ZnSn4SeTe4 (I4mm) by DFT (PBEsol) => calculated band gap 0.00 eV
quartz-type germanium(IV) oxide by DFT-LDA => calculated band gap 3.43 eV; vs lab value: band gap 6.6 eV (hexagonal, quartz type)
tetragonal Ca4 Li2 N1 P1 Se2 (#139) by r²SCAN+D3(BJ)-ATM => hole mass (harmonic mean over directions) 0.435 m_e, highest zone-centre vibration of the computed cell 720.1 cm⁻¹
monoclinic SrGa2O4 (strontium gallate) (#5) by r2SCAN meta-GGA (remark: without LO-TO splitting) => highest zone-center phonon frequency 782 cm-1